CdAs2 (I4122), Ni substituting for Cd, 1 in 8 by MACE-MPA-0 (machine-learned potential) -> substitutional energy 0.79 eV
Rh4PtGa5 (P4/mmm), (101) surface, 8.6 Å film by optB88-vdW (remark: doubtful: it includes the strain energy of another functional's geometry) -> specific surface energy 1.87 J m⁻²
Ca2CuFeO3Se (P4/nmm), (100) surface, 5.7 Å film by GGA-PBEsol -> specific surface energy 0.86 J m⁻²
SrNiTeO6 (P312) by GGA-PBEsol -> directionally averaged hole effective mass (harmonic mean) 3.232 m₀, Voigt–Reuss–Hill shear modulus 50.98 GPa, E_VRH 132.0 GPa, single-crystal elastic constant C11 226.0 GPa, single-crystal elastic constant C12 96.56 GPa
HfIr5Al4 (P4/mmm), substitutional Ru impurity at the Ir site (13-fold site), 1 in every 20 substituted by BEEF-vdW -> density of electronic states g(E) within roughly 0.4 eV on either side of the Fermi level 0.235 states/eV per atom
TiTaCN (R3m) by LAK -> density of electronic states g(E) within roughly 0.4 eV on either side of the Fermi level 0.316 states/eV per atom
NiAgCu3 (Cm) by PBEsol+DMFT -> calculated VBM–CBM gap 0.00 eV
ScHf3Ir12 (P4/mmm), neutral Ir-site vacancy (site 1 of 5), 32-atom cell, μi = μi(pure element) by GGA-PBEsol -> formation enthalpy 2.82 eV
La2Cu4ZnSi3 (C222) by HISS -> density of electronic states g(E) within roughly 0.4 eV on either side of the Fermi level 0.318 states/eV per atom
NaCuS (P63/mmc), neutral O interstitial defect, 24-atom cell, μi = μi(pure element) by HSE -> formation enthalpy -0.26 eV
ordered ScVGe0.5Si0.5 (P4mm), substitutional Sb impurity at the Ge site, 1 in every 4 substituted by SevenNet-l3i5 (machine-learned potential) -> substitutional energy 0.24 eV
Ti2CrTa3C6 (C2/m), neutral Ta vacancy (site 1 of 2), 24-atom cell, from the pure elements by MACE-MPA-0 (machine-learned potential) -> formation enthalpy 5.36 eV